Simulation summary

When the reaction O-H* + AlMe2(OiPr) → O-AlMe(OiPr)* + CH4 (AlMe2(OiPr) = isopropoxodimethylaluminium) at a full inhibitor layer of bis(dimethylamino)dimethylsilane (bound by SiMe2(NMe2)2 + H* → SiC4H12N* + C2H7N; 1.8 per nm²), less one molecule per cell, on amorphous Al2O3 with 7.2 OH per nm² (1.11 nm² cell) is calculated with r2SCAN+rVV10 (remark: one patch of a glass that a learned potential made; the slab has a lower form), the reacting H-C distance at the transition state is 1.40 Å, the reacting Al-O distance at the transition state is 1.76 Å, the reacting O-H distance at the transition state (shortest of 3) is 0.99 Å, the reacting O-H distance at the transition state (longest of 3) is 1.75 Å and the reacting Al-C distance at the transition state is 2.11 Å.

When the gas-phase dissociation GaFI2⁺ → GaFI⁺ + I is calculated with ωB97M-V//ωB97X-D3(BJ) (remark: not checked against measurements), the dissociation energy at 0 K is 0.97 eV.

We ran DD-RSH-CAM on Nb on In's site in zinc-blende InAs in F-43m (remark: spin-orbit coupling matters here, and is left out; less sure for a partly filled d or f shell; a charge may not be stable; this method missed its lab check) and found that its transition level above valence band (+2/+1) is 0.04 eV and its transition level below conduction band (+2/+1) is 0.50 eV.

We ran r2SCAN on r2SCAN+rVV10 geometries on the reaction Si-O + NH3 → Si-NH2 + H-O of one molecule with one Si-O bond in amorphous Si28B6P4O75 (BPSG, 3 B : 2 P : 14 Si) (at one 1.66 Å bond selected for a low transition-state energy, attacked Si coordinated by 4 O, leaving O by 1 P and 1 Si, Si–O–P angle 123°) (remark: not checked against measurements; the glass is a bond-switching model; other bonds change too; includes a lasting rearrangement of the glass) and found that its energy of the molecule beside the bond before it reacts (relative to the free gas and the empty glass) is -0.37 eV.

We ran ωB97M(2) with measured sublimation enthalpies on the reaction Rh(EtCp)(chd)(g) + 39/2 O3(g) → Rh(s) + C6H6(g) + 7 CO2(g) + 39/2 O2(g) + 11/2 H2O(g) (chd: 1,3-cyclohexadiene) (remark: the same calculation in ωB97M-V missed its lab check) and found that its reaction enthalpy at 298 K is -78.41 eV.

We ran PBEsol on chemical (antisite) disorder in OsAl in Pm-3m, cubic (LRO parameter 0.75, ordered = 1, random = 0) (remark: run without spin, though such a defect may be magnetic) and found that its density of states at the Fermi level is 0.57 states/(eV atom) and its energy above the perfect crystal is 0.109 eV/atom.

We ran PW6B95-D3(BJ)//ωB97X-D3(BJ) on the gas-phase protolysis MoCp(CO)2(NO) + HCl → MoCl(CO)2(NO) + CpH (remark: the same calculation in ωB97M-V missed its lab check on activation energies) and found that its activation enthalpy at 298 K (from separated reactants, singlet path) is 105.3 kJ/mol.

We ran r2SCAN+rVV10 on a shorted capacitor of wurtzite AlN (0001) between Al-ended CoAl(001) electrodes (8 cation planes thick, CsCl-type CoAl strained to fit the film, abrupt single-domain model, at the interface that the polarization points toward) (remark: not checked against measurements) and found that its distance from the film's outermost cations to the electrode's first plane is 2.68 Å, its buckling of the electrode's first plane is 0.03 Å, its Bader charge of the nearer half of the electrode is -3.77 e/nm², its mean Bader charge of the film's outermost N is -2.42 e and its greatest height of the film's N beyond its outermost cations is -0.61 Å.

When a vacant N site near the interface of Si3N4 on both polar faces of GaN (Si3N4/GaN interface #1 (Ga-polar, (0001)), 5.5 Å on the amorphous Si3N4 side, bonded to 3 Si) is calculated with HSE06 (remark: one site in one model; the defect moves or rebonds away from this site; this method missed its lab check), the isotropic Si-29 hyperfine coupling of the atom with the most spin (charge state 0) is -369.7 MHz.

We ran LAK on r2SCAN geometries on an O atom (bonded to 4 Zn; 3.36 Å from the defect) at an O vacancy holding two H (charge +2; as one H on metal and a hydroxyl; the missing O was bonded to 1 Ga and 3 Zn; nearest metals Ga at 1.7 Å, Zn at 2.0 Å, Zn at 2.1 Å, Zn at 2.4 Å and Ga at 3.3 Å) in amorphous indium gallium zinc oxide with an atomic ratio of In:Ga:Zn = 1:3:6 (remark: such values missed their lab check; a learned potential made the glass; includes a lasting rearrangement of the glass; the sign means little, as η is near 1) and found that its quadrupole coupling C_Q of ¹⁷O is 1.70 MHz.

When an O atom (neighbours Ga at 1.78 Å (which has 4 O), Ga at 1.95 Å (5 O), Ga at 1.96 Å (5 O)) in a-InGaZnO4 model prepared by cooling at 270 K/ps (defect-free, melt-quenched sample 7) is calculated with r2SCAN ΔSCF (remark: not checked against measurements; a learned potential made the glass), the core-level O 1s binding-energy shift (relative to its element's mean in the defect-free film) is -0.11 eV.

When HfO2 (polar orthorhombic Pca2₁) doped with Y on 6.25% of the cation sublattice and charge-balanced by vacancies on 1.56% of O sites (zero pressure, single Hf30Y2O63 SQS realization, uniform (no nucleation or domain walls) switching via Pbcm with through-plane O displacement past the cations) is calculated with LDA (remark: not checked against measurements), the switching barrier is 162.3 meV per formula unit, the energy of the reversed state relative to the start, with the dopants left in place is 2.8 meV per formula unit and the spontaneous polarization (half the charge switched along c) is 67.0 μC/cm².

We ran LAK on r2SCAN geometries on an In atom (bonded to 5 O; 3.87 Å from the defect) at an O vacancy (charge 0; the missing O was bonded to 3 In; nearest metals In at 1.8 Å, In at 1.8 Å, In at 2.1 Å, Ga at 3.6 Å and Zn at 3.7 Å) in amorphous In-Ga-Zn oxide (In:Ga:Zn = 3:1:2) (remark: such values missed their lab check, which had only other elements; a learned potential made the glass) and found that its quadrupole coupling C_Q of ¹¹⁵In is 240 MHz.

We ran r2SCAN+rVV10 on single Ni atom on S-deficient freestanding monolayer 1H-MoS2, two neighbouring S atoms removed from the top surface (remark: not checked against measurements; the top is a crossing of two electronic states; assumes that the spin changes freely) and found that its barrier to pass through the sheet from where it lands (from above) is 2.93 eV and its barrier to pass through the sheet from where it lands (from below) is 2.13 eV.

When Hf2Ga in I4/mcm, tetragonal (r2SCAN-relaxed structure) is calculated with HSE06, the ballistic conductance per area (across the (001) plane) is 0.776 ×10¹⁵ S/m², the ballistic conductance per area (across the (100) plane) is 0.469 ×10¹⁵ S/m², the ballistic conductance per area (across the (110) plane) is 0.465 ×10¹⁵ S/m², the ballistic conductance per area (across the (101) plane) is 0.712 ×10¹⁵ S/m² and the ballistic conductance per area (across the (111) plane) is 0.673 ×10¹⁵ S/m².

When an In atom (neighbours O at 2.10, 2.11, 2.16, 2.38 and 2.40 Å; H at 1.88 Å; nearest metal Zn at 2.82 Å; 1.88 Å from the defect) at interstitial H (charge -1; as H on metal; nearest metals In at 1.9 Å, Ga at 2.0 Å, Ga at 2.1 Å, Ga at 2.8 Å and Zn at 3.4 Å) in amorphous In-Ga-Zn oxide (In:Ga:Zn = 4:2:3) is calculated with r2SCAN (remark: such values missed their lab check, which had only other elements; a learned potential made the glass; usually not the lowest form at this charge), the quadrupole coupling C_Q of ¹¹⁵In is -137 MHz and the field-gradient asymmetry η is 0.58.

We ran PBE0-D3(BJ)/SMD//B3LYP-D4 on Si-H oxidation of Si(OH)3-H by CH3COOOH(aq) (1 M etchant, +3 explicit H2O, multi-step oxidation) (remark: this method missed its lab check; in ωB97M-V/SMD it lies below a neighboring minimum, so is no barrier from that side) and found that its Gibbs energy of the first transition state relative to the separated reactants (Si-O forms and H transfer, 25 °C) is 62.4 kJ/mol.

We ran PBEsol on r2SCAN+rVV10 geometries on a free-standing HfO2 slab (parent phase: cubic Fm-3m, orientation: (111), cation layers: 3) (adsorbate-free, no symmetry breaking allowed) (remark: not checked against measurements) and found that its energy of the crystal that it was cut from relative to the bulk monoclinic (P21/c) phase is 203.4 meV per cation.

When a vacant O site with 2 N occupying 2 adjacent O sites, near the amorphous HfO2/amorphous In2O3 interface (2.0 Å into the a-HfO2 from interface 1) is calculated with TASK (remark: one site in one model; includes a wider rearrangement of the stack; the same calculation in HSE06 missed its lab check), the transition level above valence band of amorphous In2O3 (+3/+2) is 1.17 eV.

When non-defect O atom near the interface of a-InGaZnO4 with an a-SiO2 overlayer (4.3 Å into the amorphous InGaZnO4 from interface 2, total charge +1, reaction: O-H → H on another O, sought towards the channel's middle) is calculated with r2SCAN + transition-state theory with a kT/h prefactor (remark: one path at one site in one model; the products have a lower arrangement; not checked against measurements), the log10 of the zero-point-corrected reverse rate per second (at 125 °C) is 7.7 and the log10 of the zero-point-corrected reverse rate per second (at 400 °C) is 10.1.

We ran optB88-vdW//rev-vdW-DF2 on HCO on Pt(111) (remark: the same calculation in rev-vdW-DF2 missed its lab check) and found that its formation energy (against CH4(g), H2O(g) and H2(g)) is 1.30 eV.

We ran detailed balance with unit sticking on optB88-vdW//rev-vdW-DF2 on CH3I on Ni(111) (remark: the same calculation in rev-vdW-DF2 missed its lab check on binding energies) and found that its log10 of the desorption rate constant in s⁻¹ (200 °C) is 5.3, its log10 of the desorption rate constant in s⁻¹ (300 °C) is 6.9 and its log10 of the desorption rate constant in s⁻¹ (400 °C) is 8.0.

We ran r2SCAN on Re2P in Pnma, orthorhombic (structure optimized with r2SCAN, axes chosen so that c > a > b) and found that its ballistic conductance per area (across the (111) plane) is 0.566 ×10¹⁵ S/m².

We ran scalar-relativistic ωB97M-V on the Si + Sr system (two neutral atoms in free space) (lowest state found, classical two-body scattering using the repulsive portion of V(R), COM collision energy) (remark: not checked against measurements) and found that its momentum-transfer cross section (at 100 eV) is 3.99 Å², its momentum-transfer cross section (at 300 eV) is 2.26 Å², its momentum-transfer cross section (at 1000 eV) is 1.07 Å² and its momentum-transfer cross section (at 3000 eV) is 0.498 Å².

When wz-AlN:Zn,Si with 8.33% Zn and 8.33% Si as percentages of all cation sites ((0001)-oriented film at +2% biaxial strain, single Al40Zn4Si4N48 special quasirandom structure, monodomain) is calculated with PBEsol (remark: not checked against measurements), the piezoelectric constant e33 is 1.90 C/m², the piezoelectric constant e31 is -0.49 C/m², the piezoelectric constant e15 is -0.21 C/m² and the piezoelectric constant e31,f of a clamped film is -1.16 C/m².

When the reaction CoCp(CO)2 → CoC7H5O2* (in which the surface's Si-N bond parts; CoCp(CO)2 = dicarbonyl(cyclopentadienyl)cobalt) on amorphous Si3N4 with 4.3 NH2 and 4.3 NH per 100 Å² of surface (A = 1.16 nm² per cell) is calculated with r2SCAN+rVV10 (remark: one patch of a glass that a learned potential made; the slab has a lower form), the O-Si distance at the transition state (a bond that the reaction forms) is 2.30 Å, the C-N distance at the transition state (a bond that the reaction forms) is 1.56 Å, the Si-N distance at the transition state (a bond that the reaction breaks) is 1.89 Å and the lower bound on the transition state's imaginary frequency is 162 cm-1.

When the reaction 13/4 [AlCl3]2(g) + TiI4(g) + 13/2 H2(g) → Al3Ti(s) + 13/4 AlCl2I(g) + 1/4 AlI3(g) + 13 HCl(g) is calculated with RPBE//rev-vdW-DF2 (remark: this method missed its lab check, putting depositions too far uphill), the electronic reaction energy is 14.76 eV, the reaction free energy with each gas at 1 bar (200 °C) is 10.33 eV, the reaction free energy with each gas at 1 bar (300 °C) is 9.43 eV and the reaction free energy with each gas at 1 bar (400 °C) is 8.55 eV.

When dissociation of cyclo[CH(SiI2)CHCHCHCH]* into cyclo[CH(SiI)CHCHCHCH]* and I* on the Ni-terminated (100) slab of δ-Ni2Si (b < a < c) is calculated with r2SCAN+rVV10//rev-vdW-DF2 (remark: not checked against measurements), the reaction energy (each species adsorbed separately) is -0.33 eV.

When the aqueous oxidation of the Ge-H bond of GeH(GeH3)2-H (a cluster model of germanium) by Br2 (3 further explicit waters, etchant at 1 mol/L) is calculated with ωB97M-V/C-PCM//B3LYP-D4 (remark: this method missed its lab check), the Gibbs energy of the reactant complex relative to the separated reactants (25 °C) is 80.5 kJ/mol and the Gibbs energy of the product complex relative to the separated reactants (25 °C) is -175.8 kJ/mol.

We ran optB88-vdW//rev-vdW-DF2 on C2H4(ads) → CH2CH(ads) + H(ads) on Al3Sc(111) with mixed Al/Sc termination (remark: the same calculation in rev-vdW-DF2 missed its lab check) and found that its activation barrier from the adsorbed reactant is 1.03 eV and its energy of the transition state relative to the gas-phase reactant is 0.06 eV.

When the band of the symmetric Si-H stretch of SiH3 bonded to Ge (one mode per cell) at the reacting site after the step SiH4(g) → SiH3* + H* (at two bonded surface atoms (bare Ge and bare Ge)) on H-terminated Ge(110) (apart from the reaction site) (in-plane cell area of 1.4 nm²) is calculated with rev-vdW-DF2 (remark: the product may have lower forms), the mean length of the stretching bonds is 1.497 Å.

When the (v_O–Al_Hf) defect complex in HfZrO4 in Pc, monoclinic (polar orthorhombic phase, Hf and Zr in alternate (001) planes, charge 0, spin 1/2, on the O site with 2 Hf and 2 Zr at a mean 2.19 Å, about C1 symmetry, nucleus: Hf with 6 O at 2.03 to 2.21 Å, with the most spin) is calculated with r2SCAN on HSE06 geometries (remark: hardly checked against measurements for such a metal; the isotropic part lacks core polarization), the isotropic ¹⁷⁷Hf hyperfine coupling a is 126 MHz and the axial ¹⁷⁷Hf hyperfine coupling b (A∥ = a + 2b) is 9.61 MHz.